Within DFT-PBEsol, Al$_3$AsSb$_2$ (P3m1) ((0001)-plane biaxial strain: -0.8%) is found to have an energy relative to the unstrained cell of 1.402 meV/atom and a mean in-plane stress, positive in tension of -1.012 GPa.
Within GFN1-xTB (tight binding), ZrMoS4 (Pmmn) (+2.4% uniaxial strain along [100]) (remark: doubtful: it relaxed to a cell whose proportions differ from the given one's by over 8%) is found to have an energy relative to the unstrained cell of 3.334 meV/atom and a uniaxial stress, positive in tension of 2.003 GPa.
Within DFT-r2SCAN, CsKIn2Pb2 (P4mm) (+3.38% shear strain between [100] and [001]) is found to have an energy relative to the unstrained cell of 0.700 meV/atom and a shear stress of 0.171 GPa.
Within MACE-MPA-0 (machine-learned potential), LaYBi2 (R-3m) (+1% biaxial strain in the (10-10) plane, other dimensions held) is found to have an energy relative to the unstrained cell of 2.451 meV/atom and a mean in-plane stress, positive in tension of 1.118 GPa.